Simulation summary

compound; space group; case; method; remark; result; expt.
isolated neutral Te–Ir atom pair; -; zero of energy at infinitely separated atoms, lowest electronic state obtained; scalar-relativistic r²SCAN; "not checked against measurements; lacks spin-orbit coupling, which matters here"; "V(r = 1.2 Å) 131.7 eV; V(r = 1.3 Å) 84.12 eV; V(r = 1.4 Å) 53.07 eV; V(r = 1.5 Å) 32.36 eV; V(r = 1.6 Å) 18.89 eV; V(r = 1.8 Å) 4.556 eV"; -
tetragonal (P42/nmc) Hf0.5Zr0.5O2 with Y on 3.12% of the cation sites and H on 1.56% of the anion sites; -; stress-free, one quasi-random Zr16Hf15YO63H cell; HSE06; not checked against measurements; computed band gap (counting any defect levels) 5.73 eV; -
amorphous SiO2 with 4.1 OH per nm²; -; "etch step (*O)2SiF2 + CF4(g) → (*O)SiF3 + *OCF3 (CF4 breaking the Si-O back bond; once the site has reacted with 1 HF), at the Si that starts bonded to F at 1.57, F at 1.58, O at 1.60 and O at 1.61 Å, whose 1.61 Å bond breaks, 1.45 nm² cell"; transition-state theory on HSE06-D3(BJ)//r²SCAN+rVV10; "r2SCAN+rVV10 missed its lab check on barriers; one patch of a glass that a learned potential made; one site of one small amorphous model; the surface is metastable, as it has a lower form"; "log₁₀ of the barrier-crossing rate (s⁻¹ per free site) from the gas phase at 25 °C and 1 Torr -49.5; log₁₀ of the barrier-crossing rate (s⁻¹ per free site) from the gas phase at 250 °C and 1 Torr -27.5; log₁₀ of the barrier-crossing rate (s⁻¹ per free site) from the gas phase at 600 °C and 1 Torr -15.7; common logarithm of the rate coefficient in s⁻¹ for crossing the barrier from the adsorbed state at 25 °C -41.8; common logarithm of the rate coefficient in s⁻¹ for crossing the barrier from the adsorbed state at 250 °C -18.8"; -
reaction Ti(N(CH3)2)3* → Ti(N(CH3)2)2* + N(CH3)2* on Al-terminated γ-TiAl(110); -; -; rev-vdW-DF2; "this method missed its lab check; the program warned about an electronic state"; energy barrier for the surface reaction from the adsorbed initial state 1.02 eV; -
Pt2Al3; P-3m1; interstitial Pt, in an open site, not as a dumbbell, lowest such form found; PBEsol + dilute-defect thermodynamics with r²SCAN vibrations; not checked against measurements; "base-10 logarithm of the equilibrium number of defects per lattice site at 400 °C in the stoichiometric compound -8.8; log₁₀ of the thermal-equilibrium defect concentration per lattice site at 400 °C for an 0.2 at.% Al excess -14.4; log₁₀ of the thermal-equilibrium defect concentration per lattice site at 400 °C for an 0.2 at.% Pt excess -2.5"; -
O-deficient Ge-doped monoclinic ZrO₂ (P21/c), 3.12% of cations replaced by Ge and 3.12% of O sites vacant without charge compensation; -; fully relaxed Zr₃₁GeO₆₂ supercell, one special quasi-random structure; r²SCAN+rVV10; -; "effective coordination number of Ge 2.0; average bond distance of Ge to its bonded neighbors 1.910 angstrom; effective coordination number of Zr 6.6; average bond distance of Zr to its bonded neighbors 2.138 angstrom; effective coordination number of O 3.4; average bond distance of O to its bonded neighbors 2.136 angstrom"; -
cubic AsGa; -; H in an interstitial position, charge 0, spin 1/2, about C3v symmetry, nucleus: H with 1 Ga at 1.68 Å and 1 As at 1.71 Å, part of the defect, 1.71 Å from the atom with the most spin; HSE06; this charge is never the stable one; "¹H A-tensor principal component of least magnitude -10.6 MHz; middle principal ¹H HFC value by magnitude -10.6 MHz; largest-magnitude principal value of the ¹H hyperfine tensor 41.1 MHz"; -
amorphous In-Ga-O with In:Ga = 1:5; -; "Ga atom (neighbours O at 1.83, 1.83, 1.90 and 1.93 Å; nearest metal Ga at 2.82 Å; 3.17 Å from the defect) at interstitial H (charge +1; as a hydroxyl; nearest metals Ga at 2.5 Å, Ga at 2.5 Å, Ga at 2.7 Å, Ga at 2.8 Å and Ga at 3.1 Å)"; LAK on r²SCAN geometries; "such values missed their lab check; a learned potential made the glass"; "⁷¹Ga quadrupole coupling constant (C_Q) 22.9 MHz; quadrupole asymmetry parameter η 0.35"; -
wurtzite GaN; P6₃mc, No. 186; defect pair of a Ga vacancy defect and a N vacancy defect, charge +3, spin 3/2, about Cs symmetry, nucleus: Ga with 4 N at 1.93 to 1.94 Å, 1.94 Å from the atom with the most spin, mean of 2 alike, the higher in isotropic coupling's size of 2 such; HSE06; "a state with opposed spins is lower; the ground state is unsure"; "nuclear quadrupole coupling constant (NQCC) of gallium-69 11.7 MHz; η 0.33; spin-up minus spin-down electron count in the atom's Voronoi cell -0.005 electrons; atomic s spin population ρ_s (PAW sphere) -0.006 electrons; net p-electron spin within the atom's projector augmented-wave sphere -0.011 electrons; d-projected spin magnetization within the atom's PAW sphere 0.009 electrons"; -
InGaZnO4; P2/m; Au on Ga's site, Ga and Zn ordered in rows, charge +1, spin 1/2, about Cs symmetry, nucleus: O with 2 Zn at 2.00 Å, 1 Ga at 2.10 Å and 1 Au at 2.24 Å, with the most spin; HSE06; -; "¹⁷O hyperfine coupling (A_xx + A_yy + A_zz)/3 -61.8 MHz; anisotropic part b of the ¹⁷O hyperfine interaction (A∥ = a_iso + 2b) -87.2 MHz; C_Q(¹⁷O) -10.9 MHz; η 0.03; spin-up minus spin-down electron count in the atom's Voronoi cell 0.544 electrons; atomic s spin population ρ_s (PAW sphere) 0.011 electrons"; -
Al₂La; Fd3̄m, No. 227; La self-interstitial; r²SCAN + transition-state theory with r²SCAN vibrations; "this method missed its lab check on diffusion in compounds; its lowest form is La on Al's site plus Al interstitial; a lower path may exist"; log10 D_d (D_d in cm²/s, diffusivity of the defect itself, T = 300 °C) -17.3; -
cubic Laves phase SrPd2; Fd-3m; -; r2SCAN; -; length of lattice vector a 7.857 angstrom; a = 7.8 Å (Cu2Mg type (C15), X-ray diffraction)